Mg2IrPt9 in #123 / r2SCAN with spin–orbit coupling / MAE per unit volume 3.79 MJ/m³ / MAE 4.3 meV per magnetic atom
CaMg2MoN4 in #31 / r2SCAN meta-GGA / electron effective mass including polaronic renormalisation 4.2 m_e / polaron mass for holes 8.1 m_e
AlN/In0.25Al0.75N interface grown on GaN(0001) / HSE06 with spin–orbit coupling (remark: this method failed a lab check: barrier for holes) / valence-band offset (first layer minus the second layer) -0.185 eV
Nb2IrB2 in #127 / r2SCAN meta-GGA / size of the Ir NMR quadrupolar coupling CQ 115 MHz / highest Ir NQR frequency 57.7 MHz / principal EFG component Vzz at the B site -0.05 ×10²¹ V/m² / boron electric field gradient (EFG) asymmetry parameter 0.35 / size of the B NMR quadrupolar coupling CQ 0.045 MHz / highest B NQR frequency 0.023 MHz